Si_3≡C• defect near the interface of SiO$_2$ on the polar faces of 4H-SiC, 0.8 Å into the 4H-SiC from interface 2, the C face, (000-1), of 4H-SiC against SiO2, total charge 0, reaction: C• + HF → C-F + H | HSE (remark: one path at one site in one model; not checked against measurements) | formation energy of the initial state from the neutral dangling bond and gas-phase HF: -0.16 eV | TS energy referenced to the separated reactants, neutral dangling bond and gas-phase HF: 3.24 eV | energy change from the isolated neutral dangling bond and gaseous HF to the final state: 2.42 eV | asymptotic reaction energy (separated reactants to separated products): 2.37 eV
Si DB with three O nearest neighbours near the Si(001)/SiO$_2$ interface (model #2), 2.6 Å into the amorphous SiO2 from interface 1, total charge 0, reaction: Si• + HF → Si-F + H | RPBE (remark: one path at one site in one model; the released atom ends up bonded, not free; the reactants have a lower arrangement; not checked against measurements) | formation energy of the initial state from the neutral dangling bond and gas-phase HF: 0.68 eV
a Si dangling bond (backed by three Si) near the interface of Si2N2O on Si(001), 1.0 Å into the Si from interface 2, total charge 0, reaction: Si• + HF → Si-F + H | LC-ωPBE (remark: one path at one site in one model; the released atom ends up bonded, not free; an end point may not be fully relaxed; not checked against measurements) | formation energy of the initial state from the neutral dangling bond and gas-phase HF: 0.52 eV | energy change from the isolated neutral dangling bond and gaseous HF to the final state: -0.06 eV | asymptotic reaction energy (separated reactants to separated products): 0.43 eV
N3≡Si• dangling bond near the Si$_3$N$_4$/GaN polar-face interfaces, 5.1 Å into the amorphous Si3N4 from interface 2, the N face, (000-1), of GaN against Si3N4, total charge 0, reaction: Si• + HF → Si-F + H | HISS (remark: one path at one site in one model; the start was held apart, and is no minimum; the path dips below its start; not checked against measurements) | formation energy of the initial state from the neutral dangling bond and gas-phase HF: -0.15 eV
a Si dangling bond (backed by three O) near the interface of SiO2 on Si0.5Ge0.5(001) strained to Si, 3.6 Å into the amorphous SiO2 from interface 2, total charge 0, reaction: Si• + HF → Si-F + H | HISS (remark: one path at one site in one model; the released atom ends up bonded, not free; not checked against measurements) | formation energy of the initial state from the neutral dangling bond and gas-phase HF: -0.37 eV | TS energy referenced to the separated reactants, neutral dangling bond and gas-phase HF: 0.85 eV | asymptotic reaction energy (separated reactants to separated products): -1.14 eV
Ga dangling bond back-bonded to three As atoms near the HfO$_2$/GaAs(110) interface, 1.0 Å into the GaAs from interface 2, the lower (110) face of GaAs against HfO2, total charge 0, reaction: Ga• + HF → Ga-F + H | RPBE (remark: one path at one site in one model; the released atom ends up bonded, not free; not checked against measurements) | formation energy of the initial state from the neutral dangling bond and gas-phase HF: 0.62 eV | energy change from the isolated neutral dangling bond and gaseous HF to the final state: 0.04 eV | asymptotic reaction energy (separated reactants to separated products): 1.02 eV
Si_2O≡Si dangling bond near the Si(001)/HfO$_2$ interface, 0.4 Å into the Si from interface 1, the upper (001) face of Si against HfO2, total charge 0, reaction: Si• + HF → Si-F + H | LC-ωPBE (remark: one path at one site in one model; the released atom ends up bonded, not free; an end point may not be fully relaxed; the path dips below its start; the reactants have a lower arrangement; not checked against measurements) | formation energy of the initial state from the neutral dangling bond and gas-phase HF: 0.10 eV
Si• with Ge, O and Si back bonds near the interface of HfO$_2$/SiO$_2$ on Si$_{0.5}$Ge$_{0.5}$(001) coherently strained to Si, 0.7 Å into the Si0.5Ge0.5 from interface 1, the upper (001) face of Si0.5Ge0.5 against SiO2, total charge 0, reaction: Si• + HF → Si-F + H | LC-ωPBE (remark: one path at one site in one model; the released atom ends up bonded, not free; an end point may not be fully relaxed; not checked against measurements) | formation energy of the initial state from the neutral dangling bond and gas-phase HF: -0.02 eV | TS energy referenced to the separated reactants, neutral dangling bond and gas-phase HF: 1.45 eV | energy change from the isolated neutral dangling bond and gaseous HF to the final state: -0.70 eV | asymptotic reaction energy (separated reactants to separated products): -0.22 eV
•Si≡Si_3 centre near the interface of Si(001)/SiO$_2$/HfO$_2$, 0.6 Å into the Si from interface 4, the lower (001) face of Si against SiO2, total charge 0, reaction: Si• + HF → Si-F + H | r²SCAN (remark: one path at one site in one model; the released atom ends up bonded, not free; the reactants have a lower arrangement; not checked against measurements) | formation energy of the initial state from the neutral dangling bond and gas-phase HF: -0.22 eV
threefold-coordinated As with a dangling bond (bonded to one Al, one Ga and one In) near the interface of Al2O3 on As-terminated (001) In0.5Ga0.5As, 1.1 Å into the In0.5Ga0.5As from interface 1, the upper As-terminated (001) face of In0.5Ga0.5As against Al2O3, total charge 0, reaction: among the atoms of As• + HF, a step that breaks F-H and forms As-H | LC-ωPBE (remark: one path at one site in one model; not checked against measurements) | formation energy of the initial state from the neutral dangling bond and gas-phase HF: 0.09 eV | energy change from the isolated neutral dangling bond and gaseous HF to the final state: -0.86 eV | asymptotic reaction energy (separated reactants to separated products): 0.84 eV